Computed values

PBEsol run on ordered In0.4Al0.6P (R3m), -1.5% equibiaxial strain in (10-10) finished: hole conductivity effective mass (directional harmonic mean) = 0.307 m₀, strain-induced change in total energy = 4.776 meV per atom, mean in-plane stress σ∥ (positive = tensile) = -2.282 GPa
BEEF-vdW run on nitrogen (C2/c), at a pressure of 2 GPa (remark: doubtful) finished: hole conductivity effective mass (directional harmonic mean) = 4.191 m₀